HSEsol predicts that Cu2ZnGeSe3Te (Cm) (at the lattice parameters of Cu2CdGeSe3Te) (remark: doubtful) has a calculated band gap of 0.56 eV.
r2SCAN+rVV10 gives MoPt2-type VPt2 (Immm) a mean density of states in a window of roughly ±0.2 eV centred on EF of 0.642 states/eV per atom and a mean Fermi speed of 4.947 10⁵ m/s.